Computed values

Compound	Symmetry	Case	Method	Remark	Result
Ga₃Al₃Ag₈	Pm, no. 6	-	PET-MAD-S 1.6 (machine-learned potential)	-	transverse speed of sound in a polycrystal 1.655 km/s; elastic Debye temperature 217.1 K
Sc4FeCoSi2Ge2	Cm	-	LDA	doubtful: it includes the strain energy of another functional's geometry	energy of mixing from Sc2FeSiGe and Sc2CoSiGe in the C2/m structure -0.104 meV/atom
Al₄Mn	-	thin (110)-oriented layer, t_film ≈ 9 Å, surface ∥ parent {210}_cubic	r2SCAN	doubtful	work function 4.29 eV
Al₅Ru₈Ti₃	I4mm, no. 107	V_{Al}× (site 5 of 5), 32-site supercell	PBEsol	-	density of states within about 0.4 eV of the Fermi level 0.789 states/eV per atom
Zn₅Pt₅La₂	Pmmm, no. 47	V_{Zn}× (next to 4 Pt and 4 Zn), 24-site supercell	r²SCAN+SOC	-	density of states within about 0.4 eV of the Fermi level 0.437 states/eV per atom
InAlPt₂Pd₄	I4/mmm, no. 139	-	PBEsol	-	volume 15.1 Å³/atom
In7GaAl2P6As4	C2	-	PBEsol	doubtful: it relaxed to a cell whose proportions differ from the given one's by over 8%	energy of formation -0.26 eV/atom
Y2AgSe	Cmcm	(110) surface, 11.7 Å film	HSE06	-	calculated band gap 0.00 eV
InCdCsP₂	C2/m, no. 12	-	rev-vdW-DF2	-	mean electron mass 0.13 m_e
AlGa₃N₄	Fmm2, no. 42	Oᵢ×, 32-atom host supercell, chemical potentials taken from the elemental phases	LDA	doubtful: it includes the strain energy of another functional's geometry	defect formation energy 1.31 eV
YSc2InN	P4/mmm	neutral Y-on-Sc antisite, 30-atom cell, from the pure elements	r²SCAN+SOC	-	defect formation energy 0.26 eV
TiMnIrZn	F-43m	(110) surface, 8.5 Å film	r2SCAN	doubtful	net moment 0.75 μB/atom
CuAsTe3	Cmc21	(110) surface, 12.4 Å film	MACE-MPA-0 (machine-learned potential)	-	surface energy 0.16 J/m2
SnTe2	P-3m1	(11-20) surface, 10.7 Å film	rev-vdW-DF2	-	density of states within about 0.2 eV of the Fermi level 0.728 states/eV per atom
Hg₂Cd₂Se₃Te	P1, no. 1	V_{Se}× (site 1 of 3), 32-atom host supercell, chemical potentials taken from the elemental phases	PBEsol	-	defect formation energy 1.98 eV
HfSe	I4₁md, no. 109	-	PET-OMat-S (machine-learned potential)	-	volume 19.5 Å³/atom
TaNiGa	P31m	Sn substituting for Ga, 1 in 9	r²SCAN+SOC	-	substitution energy 1.27 eV
Al₂Co₂Ge	P-3m1, no. 164	-	r2SCAN	-	lattice constant a 3.944 Å; lattice constant c 4.906 Å
Mg2Sc2Au3Zn	P-4m2	neutral Au vacancy (site 3 of 3), 32-atom cell	PBEsol	-	density of states within about 0.4 eV of the Fermi level 0.528 states/eV per atom
Sn₄Pt₄Ba₃	I-43m, no. 217	Sb_{Sn}, 12.5% Sb substitution	HISS	-	density of states within about 0.4 eV of the Fermi level 0.444 states/eV per atom
SnAg₃	P6₃/mmc, no. 194	Nᵢ×, Sn-rich limit, 24-atom supercell	PET-MAD-S 1.6 (machine-learned potential)	-	defect formation energy 2.41 eV
Sn2Cd6TeSSe6	Amm2	-	PET-OMAD-S (machine-learned potential)	-	bulk modulus 63 GPa
Ga₃Co₄V	-	thin (100)-oriented layer, t_film ≈ 8 Å, surface ∥ parent {110}_cubic	PBEsol	-	calculated band gap 0.00 eV
Tl₉Pd₁₃	P-3m1, no. 164	V_{Pd}× (site 1 of 4), Tl-rich limit, 44-atom supercell	BEEF-vdW	doubtful: it includes the strain energy of another functional's geometry	defect formation energy 0.66 eV